PBEsol run on sulvanite (Cu3VS4) finished: calculated smallest direct gap = 1.388 eV